Computed values

At the HSE06-D3(BJ)//r2SCAN+rVV10 level, the etch step (*O)3SiBr + HCl(g) → (*O)2SiBrCl + *OH (HCl breaking the Si-O back bond) on α-cristobalite SiO2(101) with 4.9 single silanols per nm² (1.63 nm² cell) (remark: not checked against measurements) shows a pre-reaction adsorption energy (negative = favorable) of -0.48 eV.
At the RPBE//r2SCAN+rVV10 level, the reaction NH2* + H2O2 → OOH* + NH3 (surface group's replacement) on amorphous Si3N4 with 4.3 NH2 and 4.3 NH per nm² (computational cell spanning 1.16 nm^2) (remark: not checked against measurements; one patch of a glass that a learned potential made) shows an adsorption energy prior to reaction (negative values indicate binding) of -0.30 eV and an energy of the separated products relative to the separated reactants for the best site identified of -0.60 eV.
At the RPBE//r2SCAN+rVV10 level, the etch step (*Si)3Si(CH3) + HCl(g) → (*Si)2SiCl(CH3) + *SiH (HCl breaking the Si-Si back bond) on Si(111), with one H on each top Si atom (1.15 nm² cell) (remark: not checked against measurements) shows a pre-reaction adsorption energy (negative = favorable) of 0.03 eV and a product energy relative to the separated reactants of 0.88 eV.
According to r2SCAN+rVV10, the etch step (*Ge)SiH(OH)2 + HCl(g) → *GeH + SiHCl(OH)2(g) (HCl breaking the last Si-Ge back bond) on H-terminated Ge(111) (one H per surface Ge atom) (lateral cell size: 1.25 nm²) (remark: not checked against measurements) has a pre-reaction adsorption energy (negative = favorable) of -0.34 eV, a reaction energy from separated reactants to separated products of -0.72 eV, an energy of the adsorbed products relative to the separated reactants of -0.95 eV and a desorption energy E<sub>des</sub> of the volatile product of 0.23 eV.